Calculated properties

[HSE] Ba3SnN (P63/mmc), (11-20) surface, 7.6 Å film (remark: doubtful: it includes the strain energy of another functional's geometry): E_surf = 0.4 J/m2